{"compound": "orthorhombic O3Sb2", "space_group": "Pccn", "system": "Fe_Sb", "method": "r2SCAN with HSE06 band edges", "unpaired electrons (charge +1)": 4, "unpaired electrons (charge -1)": 4, "unpaired electrons (charge -2)": 3}
{"compound": "calcite-type BInO3", "system": "Be_B", "method": "r2SCAN with HSE06 band edges", "remark": "further charges may be stable", "unpaired electrons (charge 0)": 1, "unpaired electrons (charge -1)": 0.00}
{"compound": "ordered Cd0.2Zn0.8S", "space_group": "P3m1", "system": "V_Cd, site 1a at 0 0 0.21", "method": "r2SCAN with HSE06 band edges", "remark": "further charges may be stable", "unpaired electrons (charge +2)": 0.00, "unpaired electrons (charge 0)": 0.00, "unpaired electrons (charge -1)": 1, "unpaired electrons (charge -2)": 0.00}
{"compound": "α-BLi3O3", "system": "V_O, site 4e at 0.47 0.14 0.4", "method": "r2SCAN with HSE06 band edges", "unpaired electrons (charge +2)": 0.00, "unpaired electrons (charge +1)": 1, "unpaired electrons (charge 0)": 0.00, "unpaired electrons (charge -1)": 1, "unpaired electrons (charge -2)": 0.00}
{"compound": "Ba2CaTe3", "space_group": "P-3m1", "system": "Te_i", "method": "r2SCAN+rVV10 with HSE06 band edges", "unpaired electrons (charge +2)": 0.00, "unpaired electrons (charge +1)": 1, "unpaired electrons (charge 0)": 0.00}
{"compound": "Ta2Pd3Se8", "space_group": "Pbam", "system": "Br on Se's site, site 4h at 0.07 0.38 0.5", "method": "r2SCAN with HSE06 band edges", "unpaired electrons (charge +1)": 0.00, "unpaired electrons (charge 0)": 1}
{"compound": "PSbSr2Zn", "space_group": "P21/m", "system": "O_P", "method": "r2SCAN+rVV10 with HSE06 band edges", "unpaired electrons (charge +1)": 0.00, "unpaired electrons (charge 0)": 1, "unpaired electrons (charge -1)": 0.00}
{"compound": "CdCu2GeS3Se", "space_group": "Cm", "system": "Fe_Cu", "method": "r2SCAN with HSE06 band edges", "remark": "further charges may be stable", "unpaired electrons (charge +1)": 4, "unpaired electrons (charge 0)": 3}
{"compound": "InN3O9", "space_group": "Cc", "system": "F_O, site 4a at 0.04 0.33 0.81", "method": "r2SCAN with HSE06 band edges", "unpaired electrons (charge +1)": 0.00, "unpaired electrons (charge 0)": 1, "unpaired electrons (charge -1)": 0.00}
{"compound": "monoclinic CaGe2O5", "system": "N_O, site 8f at 0.19 0.44 0.93", "method": "r2SCAN with HSE06 band edges", "unpaired electrons (charge +3)": 0.00, "unpaired electrons (charge +2)": 1, "unpaired electrons (charge +1)": 0.00, "unpaired electrons (charge 0)": 1, "unpaired electrons (charge -1)": 0.00}
{"compound": "antiperovskite IK3O", "system": "V_O", "method": "r2SCAN+rVV10 with HSE06 band edges", "remark": "further charges may be stable", "unpaired electrons (charge +2)": 0.00, "unpaired electrons (charge +1)": 1, "unpaired electrons (charge 0)": 0.00}
{"compound": "monoclinic fergusonite LuNbO4", "system": "Ce_Lu", "method": "r2SCAN with HSE06 band edges", "remark": "further charges may be stable", "unpaired electrons (charge +1)": 0.00, "unpaired electrons (charge 0)": 1}
{"compound": "AsIn", "system": "Sn_As", "method": "r2SCAN+rVV10 with HSE06 band edges", "remark": "further charges may be stable", "unpaired electrons (charge 0)": 1}
{"compound": "SiSe2", "space_group": "I4/mcm", "system": "Se on Si's site", "method": "r2SCAN+rVV10 with HSE06 band edges", "remark": "further charges may be stable", "unpaired electrons (charge 0)": 0.00, "unpaired electrons (charge -1)": 1, "unpaired electrons (charge -2)": 0.00}
{"compound": "AgMg2GaS4", "space_group": "I-42m", "system": "Si on Ga's site", "method": "r2SCAN with HSE06 band edges", "unpaired electrons (charge +1)": 0.00, "unpaired electrons (charge 0)": 1, "unpaired electrons (charge -1)": 0.00}
{"compound": "beta-Ga2O3", "space_group": "C2/m", "system": "N on O's site, site 4i at 0.5 0 0.76", "method": "r2SCAN with HSE06 band edges", "unpaired electrons (charge +1)": 0.00, "unpaired electrons (charge 0)": 1, "unpaired electrons (charge -1)": 0.00}
{"compound": "Ca2N2Zn", "space_group": "I4/mmm", "system": "Ca_i", "method": "r2SCAN with HSE06 band edges", "remark": "further charges may be stable", "unpaired electrons (charge +2)": 0.00, "unpaired electrons (charge +1)": 1, "unpaired electrons (charge 0)": 0.00}
{"compound": "ordered AlSb0.25As0.75", "space_group": "P-43m", "system": "As_i", "method": "r2SCAN+rVV10 with HSE06 band edges", "unpaired electrons (charge +1)": 0.00, "unpaired electrons (charge 0)": 1, "unpaired electrons (charge -1)": 0.00}
{"compound": "O2SSeSr2Zn2", "space_group": "P3m1", "system": "V_Sr, site 1b at 1/3 2/3 0.49", "method": "r2SCAN with HSE06 band edges", "unpaired electrons (charge -1)": 1, "unpaired electrons (charge -2)": 0.00}
{"compound": "TeZn", "system": "Cr_i", "method": "r2SCAN+rVV10 with HSE06 band edges", "unpaired electrons (charge +2)": 4, "unpaired electrons (charge +1)": 5}
{"compound": "N3VZn2", "space_group": "Cmc21", "system": "Mo_V", "method": "r2SCAN with HSE06 band edges", "remark": "further charges may be stable", "unpaired electrons (charge +1)": 0.00, "unpaired electrons (charge 0)": 1}
{"compound": "KNb3O8", "space_group": "Cmcm", "system": "F_O, site 8f at 0 0.43 0.56", "method": "r2SCAN with HSE06 band edges", "remark": "further charges may be stable", "unpaired electrons (charge +1)": 0.00, "unpaired electrons (charge 0)": 1}
{"compound": "Bi4O11V2", "space_group": "P-1", "system": "N_O, site 1a at 0 0 0", "method": "r2SCAN with HSE06 band edges", "unpaired electrons (charge +3)": 0.00, "unpaired electrons (charge +2)": 1, "unpaired electrons (charge +1)": 0.00, "unpaired electrons (charge -1)": 0.00}
{"compound": "B2Ba2CaO6", "space_group": "C2/m", "system": "K_Ba", "method": "r2SCAN with HSE06 band edges", "remark": "further charges may be stable", "unpaired electrons (charge 0)": 1, "unpaired electrons (charge -1)": 0.00}
{"compound": "fergusonite O4TaTb", "system": "Co_Ta", "method": "r2SCAN with HSE06 band edges", "unpaired electrons (charge +3)": 5, "unpaired electrons (charge +1)": 3, "unpaired electrons (charge -1)": 5, "unpaired electrons (charge -2)": 4, "unpaired electrons (charge -3)": 3}
{"compound": "SrCuAs", "space_group": "P63/mmc", "system": "interstitial Sr", "method": "r2SCAN with HSE06 band edges", "remark": "further charges may be stable", "unpaired electrons (charge +2)": 0.00, "unpaired electrons (charge +1)": 1, "unpaired electrons (charge 0)": 0.00}
{"compound": "Mg2InPN4", "space_group": "Pmn21", "system": "Mg on In's site", "method": "r2SCAN with HSE06 band edges", "remark": "further charges may be stable", "unpaired electrons (charge 0)": 1, "unpaired electrons (charge -1)": 0.00}
{"compound": "O6ScY3", "space_group": "R-3", "system": "F_O, site 18f at 0.03 0.21 0.4", "method": "r2SCAN with HSE06 band edges", "unpaired electrons (charge +1)": 0.00, "unpaired electrons (charge 0)": 1, "unpaired electrons (charge -1)": 0.00}
{"compound": "Ac3IS8Si2", "space_group": "C2/c", "system": "Mg_Ac, site 8f at 0.2 0.38 0.68", "method": "r2SCAN+rVV10 with HSE06 band edges", "unpaired electrons (charge +1)": 0.00, "unpaired electrons (charge 0)": 1, "unpaired electrons (charge -1)": 0.00}
{"compound": "1:2 ordered perovskite Ba3MgNb2O9", "system": "K_Ba, site 2d at 1/3 2/3 0.33", "method": "r2SCAN with HSE06 band edges", "unpaired electrons (charge +1)": 0.00, "unpaired electrons (charge 0)": 1, "unpaired electrons (charge -1)": 0.00}
{"compound": "Al17N3O21", "space_group": "P1", "system": "S_N, site 1a at 0.48 0.24 0.51", "method": "r2SCAN with HSE06 band edges", "remark": "further charges may be stable", "unpaired electrons (charge +1)": 0.00, "unpaired electrons (charge 0)": 1}
{"compound": "berndtite (S2Sn)", "space_group": "P-3m1", "system": "H_i", "method": "r2SCAN+rVV10 with HSE06 band edges", "remark": "further charges may be stable", "unpaired electrons (charge +1)": 0.00, "unpaired electrons (charge 0)": 1}